Calculated properties

Calculations on the Au1 Hf1 Zn4(112̄0) surface (space group P6/mmm) (8.6 Å film) with HISS yield a WF of 4.3 eV. Calculations on the Pt1 S1 Sn1(100) surface (space group Pca2₁) (12.2 Å film) with MS0 yield a conduction band minimum below the vacuum level of 4.7 eV. With MS-PBEl, we obtain for neutral Va_Y in Pd9 Ti1 Y2 (space group P4/mmm) (24-atom cell) an electronic DOS in a window of about ±0.4 eV centered on the Fermi energy of 0.740 states/eV per atom. With GGA-PBEsol, we obtain for YNi4GaAl2 (space group R-3m) a bulk modulus B of 128 GPa. When Bi1 I1 Se1 (Pnma) is measured, the ionisation energy is 6.3 eV (approximate; BiOI contamination observed on sample surface). With LDA, we obtain for a freestanding sheet of Bi1 I1 Se1 (space group P2₁/m) (1 layer) an ionization potential (IP) of 6.2 eV. With r²SCAN, we obtain for neutral Hf_Fe in Fe4 Ge2 Hf1 (space group P4₂/mnm) (28-atom cell) an average outward displacement of the defect's nearest neighbors of 0.115 Å and a maximum atomic displacement in the host lattice of 0.397 Å. Calculations on Lu_Pt in L12 PtCu₃ (1 in 8) with PET-OMat-S (machine-learned potential) yield a substitution energy of 0.2 eV. Calculations on Ba3 O9 W2 (space group R3̄c) with PBE0 yield a calculated largest eigenvalue gap in the neighborhood of the Fermi level of 5.798 eV and a calculated highest occupied to lowest unoccupied eigenvalue gap of 5.798 eV. Calculations on Ga1 Rh1 Ru1 Ta1 (space group I4̄m2) with TM (remark: doubtful: it includes the strain energy of another functional's geometry) yield a formation energy of -0.6 eV atom⁻¹. Calculations on neutral Va_Ir in Co4 Ir1 Ta1 (space group F4̄3m) (24-atom cell) with HSE yield a maximum atom-resolved spin moment of 2.049 Bohr magnetons. Calculations on the Mg5 Y1(101) surface (space group P4/mmm) (16.7 Å film) with LDA (remark: doubtful) yield an electronic DOS in a window of about ±0.2 eV centered on the Fermi energy of 0.744 states/eV per atom. Calculations on the (010) surface of MnCoGe (space group Pnma) (5.6 Å film) with HSEsol (remark: doubtful: it includes the strain energy of another functional's geometry) yield a surface energy per unit area of 1.4 J m⁻².